DFT results

Calculations on the (101) facet of trirutile-type lithium hexafluorotitanate (LiF-terminated, with F beneath, from the bulk band edges) with r2SCAN yield an electron affinity of 4.2 eV. Calculations on v<sub>S</sub> in WMoSe<sub>2</sub>S<sub>2</sub> (P-6m2, #187) with DD-RSH-CAM (remark: further charges may be stable) yield a transition level above valence band (0/-1) of 1.04 eV and a transition level below conduction band (0/-1) of 0.27 eV. Calculations on the (02-21) facet of CuGeO<sub>3</sub> (copper germanate) (R-3, #148) (Cu-terminated, with O (out of CuO<sub>2</sub>), O (out of GeO<sub>2</sub>), O (out of GeO), Ge (out of GeO), GeO (out of GeO<sub>2</sub>), O, CuO (out of CuO<sub>2</sub>), Cu, O, O and GeO beneath) with r2SCAN yield a filled surface states above valence top of 0.16 eV, an empty surface states below conduction bottom of 1.15 eV and a tensile surface stress averaged over directions of 0.2 N/m. Calculations on interstitial V in ScVO2(SeO3)2 (P21/c) with r2SCAN with HSE06 band edges yield a unpaired electrons (charge +5) of 0.00, a unpaired electrons (charge +4) of 1, a unpaired electrons (charge +3) of 2, a unpaired electrons (charge +2) of 3 and a unpaired electrons (charge 0) of 1. With r2SCAN with HSE06 band edges, we obtain for Mg<sub>K</sub> in K<sub>2</sub>MgH<sub>4</sub> (I4/mmm, #139) a transition level above valence band (+1/0) of 3.31 eV, a transition level below conduction band (+1/0) of 1.20 eV, a transition level above valence band (0/-1) of 3.62 eV and a transition level below conduction band (0/-1) of 0.89 eV. Calculations on C diffusing interstitially in ZnSe (zinc(II) selenide) (q = 0, unpaired electrons: 2) with RPA+ on r2SCAN's orbitals (remark: If the spin changes on the way, to 0 unpaired electrons, the barrier in r2SCAN could be as low as 0.99 eV; If the spin changes on the way, to 0 unpaired electrons, the barrier in HSE06 could be as low as 0.88 eV; In r2SCAN, in the smaller cell, this record's own spin lies at only 0.86 eV at the highest saddle of the path with 0 unpaired electrons; this method missed its lab check) yield a migration barrier (in all three dimensions) of 1.31 eV. With DD-RSH-CAM, we obtain for Ag<sub>Mo</sub> in 2H-molybdenum disulphide (P6<sub>3</sub>/mmc, #194) a transition level above valence band (0/-1) of 0.59 eV, a transition level below conduction band (0/-1) of 0.88 eV, a transition level above valence band (-1/-2) of 1.17 eV and a transition level below conduction band (-1/-2) of 0.30 eV. Calculations on the (110) facet of Cu<sub>2</sub>SiSe<sub>3</sub> (Cmc2<sub>1</sub>, #36) (CuSiSe<sub>2</sub>-terminated, with Cu<sub>2</sub>Se<sub>2</sub> beneath) with r2SCAN yield a surface energy of 0.3 J/m². Calculations on Bi<sub>i</sub> in guanajuatite (bismuth(III) selenide) with r2SCAN+rVV10 with HSE06 band edges yield a transition level above valence band (+3/+1) of 0.97 eV and a transition level below conduction band (+3/+1) of 0.56 eV. Calculations on alpha-Ga<sub>4</sub>GeO<sub>8</sub> (C2/m, #12) with r2SCAN yield an energy above hull of 1 meV/atom, a cohesive energy of 4.94 eV/atom and a density of 5.65 g/cm³. With RPA+ on HSE06's orbitals, we obtain for F migration by the vacancy mechanism in TiO2 (rutile, on O's site, paired with a vacancy of O, charge +3) (remark: The guest and the vacancy have formal charges of one sign, so they may repel, and be kept together only by the definition; this method missed its lab check) a migration barrier (in all three dimensions) of 1.38 eV. With r2SCAN, we obtain for the (021) facet of Ti<sub>5</sub>B<sub>6</sub> (Cmmm, #65) (terminated by a half layer of Ti, with Ti, Ti and B beneath) a work function of 3.2 eV.